With r²SCAN, we obtain for a V_N^{×} center (site 3 of 5) in rhombohedral indium gallium nitride In4GaN5 (space group R3m, No. 160) (30-atom simulation cell) (remark: doubtful: the moment doesn't fit the electron count, so bands are partly filled on this k-mesh) a net spin magnetic moment per cell of 0.511 Bohr magnetons and a maximum local spin moment of 0.029 Bohr magnetons.